Relaxed structures from a DFT study of V on C's site at the coherent twin boundary on (111) in C (Fd-3m)

They can include metastable forms and reference structures, such as a clean host or a free molecule. Learned potentials proposed many of the starting structures, and made any amorphous part.

A guest at one site (C431V, charge +1), relaxed in r2SCAN:
432
Lattice="7.5515 -4.3599 0 0 8.7197 0 0 0 37.0507" pbc="T T T"
C 6.302 -2.185 1.491
C 0.011 -0.005 1.487
C 2.527 -0.006 1.491
C 5.044 -0.006 1.49
C 1.268 2.174 1.491
C 3.785 2.174 1.491
C 6.303 2.174 1.49
C 0.009 4.354 1.491
C 2.526 4.352 1.487
C 5.045 4.355 1.489
C 1.268 6.533 1.489
C 3.785 6.533 1.49
C 5.044 -2.912 2.003
C 3.786 -0.733 2.003
C 6.303 -0.733 2.005
C 0.01 1.448 2.002
C 2.527 1.447 2.004
C 5.045 1.447 2.003
C 1.268 3.627 2.002
C 3.786 3.628 2.001
C 6.306 3.63 1.998
C 0.009 5.807 2.003
C 2.526 5.802 1.998
C 1.268 7.987 2.001
C 5.046 -2.913 3.544
C 3.787 -0.737 3.542
C 6.304 -0.734 3.546
C 0.011 1.448 3.543
C 2.527 1.447 3.546
C 5.048 1.448 3.542
C 1.268 3.626 3.543
C 3.789 3.628 3.539
C 6.31 3.632 3.534
C 0.011 5.806 3.544
C 2.527 5.798 3.534
C 1.269 7.983 3.539
C 5.058 2.909 4.038
C 2.527 7.244 4.038
C 6.306 -3.636 4.056
C 5.046 -1.461 4.059
C 1.266 0.719 4.055
C 3.787 0.72 4.056
C 6.305 0.719 4.059
C 0.012 2.899 4.06
C 2.527 2.903 4.055
C 1.268 5.076 4.056
C 3.787 5.079 4.054
C 0.012 7.26 4.054
C 6.307 -3.633 5.6
C 5.047 -1.462 5.602
C 1.263 0.715 5.594
C 3.79 0.718 5.599
C 6.307 0.719 5.602
C 0.015 2.898 5.604
C 2.529 2.908 5.594
C 5.07 2.918 5.561
C 1.265 5.074 5.6
C 3.788 5.079 5.598
C 2.524 7.229 5.561
C 0.012 7.259 5.598
C 6.309 -2.183 6.123
C 2.511 -0.051 6.063
C 5.045 -0.007 6.112
C 1.281 2.167 6.127
C 3.816 2.21 6.063
C 6.31 2.177 6.107
C 0.011 4.347 6.123
C 2.525 4.357 6.119
C 5.053 4.368 6.11
C 1.261 6.519 6.11
C 3.786 6.526 6.107
C 0.006 8.714 6.119
C 2.435 -0.25 7.532
C 3.951 2.376 7.532
C 5.047 -0.008 7.649
C 6.305 -2.177 7.671
C 1.266 2.175 7.67
C 6.321 2.187 7.657
C 0.003 4.347 7.671
C 2.521 4.364 7.668
C 5.064 4.401 7.666
C 7.549 4.353 7.668
C 1.237 6.493 7.666
C 3.784 6.511 7.657
C 5.054 -2.894 8.189
C 3.782 -0.772 8.174
C 6.302 -0.732 8.191
C 7.55 1.429 8.189
C 0.02 1.45 8.2
C 5.077 1.47 8.174
C 1.27 3.617 8.2
C 6.299 3.643 8.19
C 3.811 3.698 8.178
C 2.512 5.803 8.19
C 1.219 7.929 8.178
V 2.947 1.204 8.37
C 5.026 -2.896 9.765
C 7.535 -2.9 9.778
C 3.763 -0.724 9.772
C 6.286 -0.723 9.764
C 5.025 1.462 9.772
C 7.538 1.455 9.765
C 1.244 3.643 9.778
C 6.283 3.642 9.765
C 3.77 3.652 9.77
C 2.504 5.816 9.765
C 1.239 7.988 9.77
C 2.432 1.502 10.047
C 6.278 -2.174 10.29
C 2.482 -0.004 10.339
C 5.027 0.004 10.282
C 7.538 0.009 10.29
C 3.761 2.211 10.339
C 6.283 2.192 10.288
C 2.505 4.369 10.288
C 5.026 4.371 10.289
C 7.537 4.365 10.288
C 1.245 6.541 10.289
C 3.759 6.542 10.288
C 1.199 2.214 10.361
C 6.276 -2.171 11.838
C 5.021 0.007 11.833
C 7.535 0.009 11.838
C 6.28 2.188 11.835
C 2.505 4.369 11.836
C 5.024 4.37 11.836
C 7.537 4.365 11.836
C 1.244 6.543 11.836
C 3.762 6.546 11.835
C 2.501 -0.009 11.871
C 1.215 2.205 11.883
C 3.775 2.198 11.871
C 6.279 -3.625 12.35
C 5.019 -1.447 12.348
C 6.279 0.736 12.348
C 7.539 2.913 12.349
C 1.244 5.093 12.35
C 3.764 5.094 12.349
C 7.523 -1.437 12.375
C 1.236 0.734 12.367
C 3.766 0.732 12.36
C 2.499 2.922 12.367
C 5.029 2.92 12.363
C 2.502 7.264 12.363
C 6.28 -3.626 13.893
C 5.02 -1.446 13.893
C 7.53 -1.441 13.905
C 1.242 0.732 13.901
C 3.765 0.733 13.899
C 6.279 0.735 13.893
C 2.504 2.917 13.901
C 5.026 2.917 13.9
C 7.539 2.913 13.893
C 1.245 5.093 13.893
C 3.764 5.094 13.893
C 2.504 7.268 13.9
C 5.022 -2.899 14.405
C 7.536 -2.899 14.411
C 3.763 -0.722 14.409
C 6.276 -0.717 14.412
C 2.504 1.46 14.409
C 5.023 1.461 14.409
C 7.538 1.46 14.405
C 1.243 3.642 14.411
C 3.765 3.642 14.41
C 6.282 3.641 14.409
C 2.504 5.818 14.409
C 1.245 7.998 14.41
C 5.023 -2.9 15.947
C 7.539 -2.9 15.949
C 3.764 -0.721 15.948
C 6.279 -0.719 15.95
C 2.506 1.459 15.948
C 5.023 1.46 15.948
C 7.54 1.459 15.947
C 1.246 3.641 15.949
C 3.765 3.64 15.949
C 6.283 3.64 15.948
C 2.506 5.818 15.948
C 1.247 7.998 15.949
C 7.54 -4.354 16.461
C 6.281 -2.173 16.461
C 2.506 0.006 16.46
C 5.022 0.006 16.462
C 7.539 0.007 16.461
C 1.247 2.186 16.46
C 3.765 2.186 16.46
C 6.282 2.186 16.46
C 2.506 4.366 16.461
C 5.024 4.366 16.46
C 1.247 6.545 16.46
C 3.765 6.545 16.46
C 7.542 -4.355 18
C 3.766 -2.175 17.999
C 6.283 -2.175 18
C 2.507 0.005 17.999
C 5.024 0.006 18
C 7.541 0.006 18
C 1.249 2.185 17.999
C 3.766 2.185 17.999
C 6.283 2.185 17.999
C 2.507 4.365 18
C 5.025 4.365 17.999
C 1.249 6.545 17.999
C 6.284 -3.628 18.512
C 2.508 -1.449 18.512
C 5.025 -1.448 18.512
C 7.542 -1.448 18.512
C 1.249 0.732 18.512
C 3.766 0.732 18.512
C 6.283 0.732 18.512
C 2.508 2.911 18.512
C 5.025 2.912 18.512
C 7.542 2.911 18.512
C 1.249 5.091 18.512
C 3.766 5.091 18.512
C 6.285 -3.629 20.051
C 2.509 -1.449 20.051
C 5.026 -1.449 20.051
C 7.543 -1.449 20.051
C 1.251 0.731 20.051
C 3.768 0.731 20.051
C 6.285 0.731 20.051
C 2.509 2.911 20.051
C 5.026 2.911 20.051
C 7.544 2.911 20.051
C 1.251 5.091 20.051
C 3.768 5.091 20.051
C 5.027 -2.903 20.563
C 7.544 -2.903 20.563
C 1.251 -0.723 20.563
C 3.768 -0.723 20.563
C 6.285 -0.723 20.563
C 2.51 1.457 20.563
C 5.027 1.457 20.563
C 7.544 1.457 20.563
C 1.251 3.637 20.563
C 3.768 3.637 20.563
C 6.285 3.637 20.563
C 2.51 5.817 20.563
C 5.028 -2.904 22.102
C 7.545 -2.904 22.102
C 1.253 -0.724 22.102
C 3.77 -0.724 22.102
C 6.287 -0.724 22.102
C 2.511 1.456 22.102
C 5.028 1.456 22.102
C 7.545 1.456 22.102
C 1.252 3.636 22.102
C 3.77 3.636 22.102
C 6.287 3.636 22.102
C 2.511 5.816 22.102
C 7.546 -4.357 22.614
C 3.77 -2.177 22.614
C 6.287 -2.177 22.614
C 2.512 0.003 22.614
C 5.029 0.003 22.614
C 7.546 0.003 22.614
C 1.253 2.183 22.614
C 3.77 2.183 22.614
C 6.287 2.183 22.614
C 2.512 4.363 22.614
C 5.029 4.363 22.614
C 1.253 6.543 22.614
C 7.547 -4.358 24.153
C 3.772 -2.178 24.153
C 6.289 -2.178 24.153
C 2.513 0.002 24.153
C 5.03 0.002 24.153
C 7.547 0.002 24.153
C 1.254 2.182 24.153
C 3.772 2.182 24.153
C 6.289 2.182 24.153
C 2.513 4.362 24.153
C 5.03 4.362 24.153
C 1.254 6.542 24.153
C 6.289 -3.632 24.666
C 2.513 -1.452 24.666
C 5.031 -1.452 24.666
C 7.548 -1.452 24.666
C 1.255 0.728 24.666
C 3.772 0.728 24.666
C 6.289 0.728 24.666
C 2.513 2.908 24.666
C 5.031 2.908 24.666
C 7.548 2.908 24.666
C 1.255 5.088 24.666
C 3.772 5.088 24.666
C 6.291 -3.632 26.203
C 2.515 -1.453 26.203
C 5.032 -1.453 26.203
C 7.549 -1.453 26.203
C 1.256 0.727 26.203
C 3.774 0.727 26.203
C 6.291 0.727 26.203
C 2.515 2.907 26.203
C 5.032 2.907 26.203
C 7.549 2.907 26.203
C 1.256 5.087 26.203
C 3.774 5.087 26.203
C 5.033 -2.906 26.719
C 7.55 -2.906 26.719
C 1.257 -0.726 26.719
C 3.774 -0.726 26.719
C 6.291 -0.726 26.719
C 2.515 1.454 26.719
C 5.033 1.454 26.719
C 7.55 1.454 26.719
C 1.257 3.634 26.719
C 3.774 3.634 26.719
C 6.291 3.634 26.719
C 2.515 5.814 26.719
C 5.034 -2.907 28.282
C 1.259 -0.727 28.282
C 3.776 -0.727 28.282
C 6.293 -0.727 28.282
C 0 1.453 28.282
C 2.517 1.453 28.282
C 5.034 1.453 28.282
C 1.259 3.633 28.282
C 3.776 3.633 28.282
C 6.293 3.633 28.282
C 0 5.813 28.282
C 2.517 5.813 28.282
C 6.293 -3.634 28.798
C 2.518 -1.454 28.798
C 5.035 -1.454 28.798
C 1.259 0.726 28.798
C 3.776 0.726 28.798
C 6.293 0.726 28.798
C 0 2.906 28.798
C 2.518 2.906 28.798
C 5.035 2.906 28.798
C 1.259 5.086 28.798
C 3.776 5.086 28.798
C 0 7.266 28.798
C 6.295 -3.635 30.335
C 2.519 -1.455 30.335
C 5.036 -1.455 30.335
C 1.26 0.725 30.335
C 3.778 0.725 30.335
C 6.295 0.725 30.335
C 0.002 2.905 30.335
C 2.519 2.905 30.335
C 5.036 2.905 30.335
C 1.26 5.085 30.335
C 3.778 5.085 30.335
C 0.002 7.265 30.335
C 3.778 -2.182 30.848
C 6.295 -2.182 30.848
C 0.002 -0.002 30.848
C 2.52 -0.002 30.848
C 5.037 -0.002 30.848
C 1.261 2.178 30.848
C 3.778 2.178 30.848
C 6.295 2.178 30.848
C 0.002 4.358 30.848
C 2.519 4.358 30.848
C 5.037 4.358 30.848
C 1.261 6.538 30.848
C 3.78 -2.183 32.387
C 6.297 -2.183 32.387
C 0.004 -0.003 32.387
C 2.521 -0.003 32.386
C 5.038 -0.003 32.387
C 1.262 2.177 32.386
C 3.78 2.177 32.386
C 6.297 2.177 32.387
C 0.004 4.357 32.387
C 2.521 4.357 32.387
C 5.038 4.357 32.387
C 1.262 6.537 32.387
C 5.039 -2.91 32.899
C 1.263 -0.73 32.899
C 3.78 -0.73 32.899
C 6.297 -0.73 32.899
C 0.004 1.45 32.899
C 2.522 1.45 32.899
C 5.039 1.45 32.899
C 1.263 3.63 32.899
C 3.78 3.63 32.899
C 6.297 3.63 32.899
C 0.004 5.81 32.899
C 2.521 5.81 32.899
C 5.04 -2.91 34.438
C 1.264 -0.73 34.438
C 3.782 -0.73 34.438
C 6.299 -0.73 34.438
C 0.006 1.45 34.438
C 2.523 1.449 34.438
C 5.04 1.449 34.438
C 1.264 3.629 34.438
C 3.781 3.629 34.438
C 6.299 3.629 34.438
C 0.006 5.809 34.438
C 2.523 5.809 34.438
C 6.299 -3.637 34.95
C 1.265 0.723 34.95
C 2.523 2.902 34.95
C 1.265 5.082 34.95
C 3.782 5.082 34.95
C 0.006 7.262 34.95
C 2.523 -1.457 34.95
C 5.041 -1.457 34.95
C 3.782 0.723 34.95
C 6.299 0.723 34.95
C 0.006 2.902 34.95
C 5.04 2.902 34.95
C 6.301 -3.638 36.489
C 2.525 -1.458 36.489
C 5.042 -1.458 36.489
C 1.267 0.722 36.489
C 3.784 0.722 36.49
C 6.301 0.722 36.489
C 0.008 2.902 36.49
C 2.525 2.901 36.489
C 5.042 2.902 36.489
C 1.266 5.081 36.489
C 3.783 5.081 36.489
C 0.008 7.262 36.489
C 3.784 -2.185 37.001
C 6.301 -2.185 37.002
C 0.009 -0.004 37
C 2.525 -0.005 37.002
C 5.043 -0.005 37.002
C 1.267 2.175 37.002
C 3.784 2.174 37.002
C 6.301 2.175 37.001
C 0.008 4.355 37.002
C 2.525 4.354 37
C 5.043 4.355 37.001
C 1.266 6.534 37.001

A guest at one site (C431V, charge +1), relaxed in r2SCAN:
432
Lattice="7.5515 -4.3599 0 0 8.7197 0 0 0 37.0507" pbc="T T T"
C 3.776 -2.18 1.506
C 6.294 -2.18 1.507
C 0 0 1.509
C 2.517 0 1.507
C 5.035 0 1.506
C 1.258 2.18 1.507
C 3.776 2.18 1.506
C 6.293 2.181 1.507
C 0 4.36 1.506
C 2.517 4.36 1.506
C 5.035 4.36 1.507
C 1.259 6.541 1.507
C 5.035 -2.907 2.02
C 1.258 -0.726 2.023
C 3.776 -0.727 2.019
C 6.293 -0.727 2.019
C 0 1.453 2.023
C 2.517 1.453 2.02
C 5.035 1.454 2.019
C 1.259 3.633 2.019
C 3.776 3.633 2.019
C 6.294 3.634 2.023
C 0 5.814 2.02
C 2.517 5.814 2.019
C 5.035 -2.906 3.561
C 1.258 -0.726 3.567
C 3.776 -0.726 3.558
C 6.293 -0.727 3.558
C 0 1.453 3.567
C 2.518 1.454 3.561
C 5.035 1.453 3.558
C 1.259 3.633 3.558
C 3.776 3.633 3.558
C 6.294 3.634 3.567
C 0 5.813 3.561
C 2.517 5.813 3.558
C 6.291 -3.632 4.082
C 2.519 -1.454 4.073
C 5.034 -1.453 4.07
C 1.261 0.728 4.082
C 3.777 0.727 4.07
C 6.293 0.726 4.07
C 0 2.908 4.073
C 2.518 2.907 4.07
C 5.033 2.906 4.073
C 1.259 5.086 4.07
C 3.775 5.087 4.07
C 0 7.264 4.082
C 6.295 -3.634 5.635
C 2.522 -1.456 5.614
C 5.034 -1.451 5.609
C 1.257 0.726 5.635
C 3.778 0.726 5.609
C 6.292 0.726 5.609
C 0 2.912 5.614
C 2.518 2.909 5.609
C 5.03 2.904 5.614
C 1.261 5.085 5.609
C 3.774 5.086 5.609
C 0 7.268 5.635
C 3.782 -2.183 6.127
C 6.291 -2.168 6.126
C 0 0 6.143
C 2.529 -0.003 6.126
C 5.035 0 6.124
C 1.261 2.192 6.126
C 3.77 2.177 6.127
C 6.284 2.172 6.126
C 0 4.367 6.127
C 2.517 4.36 6.124
C 5.023 4.356 6.126
C 1.268 6.532 6.126
C 3.791 -2.188 7.671
C 6.27 -2.114 7.664
C 2.586 -0.013 7.664
C 5.035 0 7.668
C 6.248 2.127 7.664
C 1.282 2.246 7.664
C 3.762 2.172 7.671
C 4.966 4.347 7.664
C 0 4.377 7.671
C 2.517 4.36 7.668
C 1.304 6.487 7.664
C 5.038 -2.908 8.196
C 1.529 -0.882 8.215
C 3.825 -0.734 8.191
C 6.275 -0.681 8.191
V 0 0 8.233
C 5.004 1.415 8.191
C 2.514 1.452 8.196
C 0 1.765 8.215
C 6.023 3.478 8.215
C 3.728 3.626 8.191
C 1.277 3.679 8.191
C 0 5.817 8.196
C 2.548 5.775 8.191
C 5.035 -2.906 9.762
C 1.336 -0.771 9.763
C 3.796 -0.729 9.763
C 6.286 -0.708 9.763
C 5.022 1.438 9.763
C 0 1.543 9.763
C 2.518 1.454 9.762
C 3.756 3.631 9.763
C 6.216 3.589 9.763
C 1.266 3.652 9.763
C 0 5.813 9.762
C 2.53 5.798 9.763
C 3.78 -2.182 10.283
C 6.28 -2.16 10.289
C 0 0 10.268
C 2.542 0.002 10.289
C 5.035 0 10.29
C 1.273 2.2 10.289
C 3.772 2.178 10.283
C 6.283 2.158 10.289
C 0 4.364 10.283
C 2.517 4.36 10.29
C 5.01 4.362 10.289
C 1.269 6.518 10.289
C 3.778 -2.181 11.825
C 6.29 -2.174 11.826
C 0 0 11.815
C 2.524 0 11.826
C 5.035 0 11.829
C 1.262 2.186 11.826
C 3.775 2.179 11.825
C 6.29 2.175 11.826
C 0 4.362 11.825
C 2.517 4.36 11.829
C 5.028 4.36 11.826
C 1.263 6.535 11.826
C 6.289 -3.631 12.33
C 2.52 -1.454 12.339
C 5.033 -1.452 12.342
C 1.263 0.729 12.33
C 3.778 0.728 12.342
C 6.293 0.725 12.342
C 0 2.909 12.339
C 2.519 2.908 12.342
C 5.032 2.905 12.339
C 1.259 5.084 12.342
C 3.774 5.087 12.342
C 0 7.262 12.33
C 6.294 -3.634 13.876
C 2.518 -1.453 13.88
C 5.034 -1.453 13.881
C 1.258 0.726 13.876
C 3.776 0.727 13.881
C 6.293 0.727 13.881
C 0 2.907 13.88
C 2.518 2.907 13.881
C 5.034 2.906 13.88
C 1.259 5.086 13.881
C 3.776 5.087 13.881
C 0 7.268 13.876
C 5.035 -2.907 14.392
C 1.259 -0.726 14.39
C 3.776 -0.726 14.394
C 6.293 -0.727 14.394
C 0 1.453 14.39
C 2.517 1.453 14.392
C 5.035 1.454 14.394
C 1.259 3.633 14.394
C 3.776 3.633 14.394
C 6.293 3.633 14.39
C 0 5.814 14.392
C 2.517 5.813 14.394
C 5.035 -2.907 15.934
C 1.259 -0.726 15.933
C 3.776 -0.727 15.935
C 6.293 -0.727 15.935
C 0 1.453 15.933
C 2.517 1.453 15.934
C 5.035 1.454 15.935
C 1.259 3.633 15.935
C 3.776 3.633 15.935
C 6.294 3.634 15.933
C 0 5.814 15.934
C 2.518 5.813 15.935
C 3.776 -2.18 16.447
C 6.293 -2.18 16.447
C 0 0 16.446
C 2.517 0 16.447
C 5.035 0 16.448
C 1.259 2.18 16.447
C 3.776 2.18 16.447
C 6.293 2.18 16.447
C 0 4.36 16.447
C 2.517 4.36 16.448
C 5.035 4.36 16.447
C 1.259 6.54 16.447
C 3.776 -2.18 17.988
C 6.293 -2.18 17.988
C 0 0 17.988
C 2.517 0 17.988
C 5.035 0 17.988
C 1.259 2.18 17.988
C 3.776 2.18 17.988
C 6.293 2.18 17.988
C 0 4.36 17.988
C 2.517 4.36 17.988
C 5.035 4.36 17.988
C 1.259 6.54 17.988
C 6.293 -3.633 18.501
C 2.518 -1.453 18.501
C 5.035 -1.453 18.501
C 1.259 0.727 18.501
C 3.776 0.727 18.501
C 6.293 0.727 18.501
C 0 2.907 18.501
C 2.517 2.907 18.501
C 5.035 2.907 18.501
C 1.259 5.087 18.501
C 3.776 5.087 18.501
C 0 7.267 18.501
C 6.293 -3.633 20.042
C 2.518 -1.453 20.042
C 5.035 -1.453 20.042
C 1.259 0.727 20.042
C 3.776 0.727 20.042
C 6.293 0.727 20.042
C 0 2.907 20.042
C 2.517 2.907 20.042
C 5.035 2.907 20.042
C 1.259 5.087 20.042
C 3.776 5.087 20.042
C 0 7.267 20.042
C 5.035 -2.906 20.556
C 1.259 -0.726 20.555
C 3.776 -0.727 20.555
C 6.293 -0.726 20.555
C 0 1.453 20.555
C 2.517 1.453 20.556
C 5.035 1.453 20.555
C 1.259 3.633 20.555
C 3.776 3.633 20.555
C 6.293 3.633 20.555
C 0 5.813 20.556
C 2.518 5.813 20.555
C 5.035 -2.906 22.096
C 1.259 -0.726 22.096
C 3.776 -0.726 22.096
C 6.293 -0.726 22.096
C 0 1.453 22.096
C 2.517 1.453 22.096
C 5.035 1.453 22.096
C 1.259 3.633 22.096
C 3.776 3.633 22.096
C 6.293 3.633 22.096
C 0 5.813 22.096
C 2.517 5.813 22.096
C 3.776 -2.18 22.61
C 6.293 -2.18 22.61
C 0 0 22.61
C 2.517 0 22.61
C 5.035 0 22.61
C 1.259 2.18 22.61
C 3.776 2.18 22.61
C 6.293 2.18 22.61
C 0 4.36 22.61
C 2.517 4.36 22.61
C 5.035 4.36 22.61
C 1.259 6.54 22.61
C 3.776 -2.18 24.15
C 6.293 -2.18 24.15
C 0 0 24.15
C 2.517 0 24.15
C 5.035 0 24.15
C 1.259 2.18 24.15
C 3.776 2.18 24.15
C 6.293 2.18 24.15
C 0 4.36 24.15
C 2.517 4.36 24.15
C 5.035 4.36 24.15
C 1.259 6.54 24.15
C 6.293 -3.633 24.664
C 2.517 -1.453 24.664
C 5.035 -1.453 24.664
C 1.259 0.727 24.664
C 3.776 0.727 24.664
C 6.293 0.727 24.664
C 0 2.907 24.664
C 2.517 2.907 24.664
C 5.035 2.907 24.664
C 1.259 5.087 24.664
C 3.776 5.087 24.664
C 0 7.267 24.664
C 6.293 -3.633 26.203
C 2.517 -1.453 26.203
C 5.035 -1.453 26.203
C 1.259 0.727 26.203
C 3.776 0.727 26.203
C 6.293 0.727 26.203
C 0 2.907 26.203
C 2.517 2.907 26.203
C 5.035 2.907 26.203
C 1.259 5.087 26.203
C 3.776 5.087 26.203
C 0 7.267 26.203
C 5.035 -2.906 26.72
C 1.259 -0.726 26.72
C 3.776 -0.726 26.72
C 6.293 -0.726 26.72
C 0 1.453 26.72
C 2.517 1.453 26.72
C 5.035 1.453 26.72
C 1.259 3.633 26.72
C 3.776 3.633 26.72
C 6.293 3.633 26.72
C 0 5.813 26.72
C 2.517 5.813 26.72
C 5.035 -2.906 28.285
C 1.259 -0.726 28.285
C 3.776 -0.726 28.285
C 6.293 -0.726 28.285
C 0 1.453 28.285
C 2.517 1.453 28.285
C 5.035 1.453 28.285
C 1.259 3.633 28.285
C 3.776 3.633 28.285
C 6.293 3.633 28.285
C 0 5.813 28.285
C 2.517 5.813 28.285
C 6.293 -3.633 28.802
C 2.517 -1.453 28.802
C 5.035 -1.453 28.802
C 1.259 0.727 28.802
C 3.776 0.727 28.802
C 6.293 0.727 28.802
C 0 2.907 28.802
C 2.517 2.907 28.802
C 5.035 2.907 28.802
C 1.259 5.087 28.802
C 3.776 5.087 28.802
C 0 7.267 28.802
C 6.293 -3.633 30.341
C 2.517 -1.453 30.341
C 5.035 -1.453 30.341
C 1.259 0.727 30.341
C 3.776 0.727 30.341
C 6.293 0.727 30.341
C 0 2.907 30.341
C 2.517 2.907 30.341
C 5.035 2.907 30.341
C 1.259 5.087 30.341
C 3.776 5.087 30.341
C 0 7.267 30.341
C 3.776 -2.18 30.854
C 6.293 -2.18 30.854
C 0 0 30.854
C 2.517 0 30.854
C 5.035 0 30.854
C 1.259 2.18 30.854
C 3.776 2.18 30.854
C 6.293 2.18 30.854
C 0 4.36 30.854
C 2.517 4.36 30.854
C 5.035 4.36 30.854
C 1.259 6.54 30.854
C 3.776 -2.18 32.395
C 6.293 -2.18 32.395
C 0 0 32.395
C 2.517 0 32.395
C 5.035 0 32.395
C 1.259 2.18 32.395
C 3.776 2.18 32.395
C 6.293 2.18 32.395
C 0 4.36 32.395
C 2.517 4.36 32.395
C 5.035 4.36 32.395
C 1.259 6.54 32.395
C 5.035 -2.906 32.908
C 1.259 -0.726 32.908
C 3.776 -0.727 32.908
C 6.293 -0.726 32.908
C 0 1.453 32.908
C 2.517 1.453 32.908
C 5.035 1.453 32.908
C 1.259 3.633 32.908
C 3.776 3.633 32.908
C 6.293 3.633 32.908
C 0 5.813 32.908
C 2.517 5.813 32.908
C 5.035 -2.906 34.449
C 1.259 -0.726 34.449
C 3.776 -0.727 34.449
C 6.293 -0.726 34.449
C 0 1.453 34.449
C 2.517 1.453 34.449
C 5.035 1.453 34.449
C 1.259 3.633 34.449
C 3.776 3.633 34.449
C 6.293 3.633 34.449
C 0 5.813 34.449
C 2.518 5.813 34.449
C 6.293 -3.633 34.963
C 2.517 -1.453 34.962
C 5.035 -1.453 34.962
C 1.259 0.727 34.963
C 3.776 0.727 34.962
C 6.293 0.727 34.962
C 0 2.907 34.962
C 2.517 2.907 34.962
C 5.035 2.907 34.962
C 1.259 5.087 34.962
C 3.776 5.087 34.962
C 0 7.267 34.963
C 6.293 -3.633 36.504
C 2.517 -1.453 36.503
C 5.035 -1.453 36.503
C 1.259 0.727 36.504
C 3.776 0.727 36.503
C 6.293 0.727 36.503
C 0 2.907 36.503
C 2.517 2.907 36.503
C 5.035 2.907 36.503
C 1.259 5.087 36.503
C 3.776 5.087 36.503
C 0 7.267 36.504
C 3.776 -2.18 37.016
C 6.294 -2.18 37.017
C 0 0 37.018
C 2.517 0 37.017
C 5.035 0 37.016
C 1.259 2.18 37.017
C 3.776 2.18 37.016
C 6.293 2.181 37.017
C 0 4.36 37.016
C 2.517 4.36 37.016
C 5.035 4.36 37.017
C 1.259 6.54 37.017
